formula, space group, case, theory, remark, result, experimental value
orthorhombic AlGaTe3, Cmc2_1, -, r²SCAN+D3(BJ), -, E_form -0.42 eV/atom, -
tetragonal WCu3As2, P-4m2, -, r²SCAN+rVV10, -, DOS within ~0.2 eV of E_F 0.278 states/eV per atom, -
tetragonal AgPd2V, P4/mmm, -, PBEsol, -, density ρ 10.57 g/cm3; mean nearest-neighbor separation 2.658 Å; lattice parameter along the a axis 2.751 Å; cell parameter along the c axis 7.713 Å; average Ag-site bond length (12 nearest neighbors) 2.822 Å, -
Sr2TlIO6, R3, -, evGW0@PBEsol, -, calculated smallest direct gap 4.612 eV, -
trigonal Ga2In2Sb3As, P3m1, +3% biaxial strain in the (0001) plane, LDA, -, DOS within ~0.2 eV of E_F 0.093 states/eV per atom; strain energy per atom 16.67 meV atom⁻¹; ⟨σ_∥⟩ (tension positive) 2.885 GPa, -
tetragonal Al4V2Y, I4/mmm, -, PBEsol, without LO-TO splitting, highest Γ-point phonon frequency 362 1/cm, -
rhombohedral ordered Sc0.5In0.5N, R-3m, -, HSEsol, -, calculated band gap 2.08 eV, -
monoclinic ScLu3C2F4, Cm, -, r²SCAN, -, lattice parameter b 3.413 Å; cell parameter along the c axis 5.905 Å; density ρ 7.516 g/cm3; mean nearest-neighbor separation 2.284 Å; lattice parameter β (conventional cell) 97.65 °, -
trigonal V2Nb2TaN5, P3m1, -, optB88-vdW, -, average volume per atom 10.1 Å^3/atom, -
tetragonal Ir4TaMg3, P4/mmm, -, BEEF-vdW, -, DOS within ~0.2 eV of E_F 0.216 states/eV per atom, -
monoclinic InSBr (indium sulfide bromide), C2/m, -, rVV10, -, average volume per atom 29.0 Å^3/atom, -
hexagonal Al3Ag2La, P6/mmm, on the lattice of LaPd2Al3, r²SCAN, -, basal-plane resistivity due to electron-phonon scattering at room temperature 14.64 uOhm cm; phonon-limited electrical resistivity ρ_c at room temperature 15.51 uOhm cm; electron-phonon coupling parameter 0.265; mean free path of electrons at room temperature 14.38 nm, -
tetragonal Al2CuCo, P4/mmm, -, PET-OMat-S (machine-learned potential), -, Hill-averaged shear modulus G_H 62.96 GPa; Hill Young's modulus E_H 164.8 GPa; elastic stiffness coefficient c11 265.2 GPa; elastic stiffness coefficient c12 46.72 GPa; elastic stiffness coefficient c13 122.8 GPa; elastic stiffness coefficient c33 180.1 GPa, -
tetragonal ZnPbCdMgSe4, I-4, -, PET-OMAD-S+D3(BJ) (machine-learned potential), -, E_form -0.58 eV/atom, -
alpha-magnesium hydride, -, -, r²SCAN, -, K_0 54 GPa, bulk modulus 45 GPa (TiO2 type)
tetragonal ordered Mg0.75Cd0.25Se, P-4m2, -, PBEsol, without LO-TO splitting, highest Γ-point phonon frequency 319 1/cm, -
orthorhombic Cu2SbTe, Amm2, -, HSE06, -, average volume per atom 21.7 Å^3/atom, -
PbTa2O6, C2/m, -, PBEsol, -, electron effective mass m* 0.95 m0, -
hexagonal AlHf2O, P6_3/mmc, -, PBEsol, -, average volume per atom 15.2 Å^3/atom, -
monoclinic PtRhRu2, P2/m, -, r²SCAN, -, electron-phonon coupling parameter 0.590; mean free path of electrons at room temperature 4.499 nm, -
cubic TaAu3Se4, P-43m, -, PBEsol, -, lowest q = 0 optical phonon frequency ν_opt (minus sign if imaginary) 32.38 1/cm, -
A15 PtCr3, -, at 6 GPa, HSE06, -, DOS within ~0.2 eV of E_F 0.962 states/eV per atom, -
tetragonal TiZrGe, P4/nmm, -, HISS, -, calculated band gap 0.00 eV, -
NbRuP, F-43m, -, HSE06, -, calculated band gap 0.97 eV, -